formula & symmetry & system & method & remark & theoretical smallest direct gap [eV] & measured \\
\hline
SrLaF5 & P4/mmm & - & LDA & - & 5.426 & - \\
rock-salt NaF & Fm-3m & -0.8% biaxial strain in the (001) plane & TASK & doubtful: differences from other cells or methods may come from unequal k-meshes, smearings or other settings & 10.28 & unstrained NaF (Fm-3m): band gap 11.5 eV (approximate value) \\
PdNa$_2$F$_3$Cl & Amm2 & - & TASK & - & 1.379 & - \\
C7H3F2N & P21/m & - & HSE06+D3 & - & 4.625 & - \\